Crystal & Space group & System & Method & Result \\
\hline
Ir2CoZn & I-4m2 & (100) surface, 3.7 Å film & DFT-PBEsol & net magnetic moment 0.24 μB per atom \\
Fr₃Cu₃As₂ & R3̄m, #166 & neutral V(As) center, supercell size: 32 atoms & r2SCAN+rVV10 & theoretical widest gap near the Fermi level 0.934 eV; theoretical gap between filled and empty levels 0.234 eV \\
Ca₃Cu₄ & R3̄, #148 & - & HSE03 & density of states within about 0.4 eV of the Fermi level 0.404 states/eV per atom \\
ScPtAu & I4mm, #107 & Ti(Sc) center, 11.1% Ti-doped & MS-PBEl & density of states within about 0.4 eV of the Fermi level 0.461 states/eV per atom \\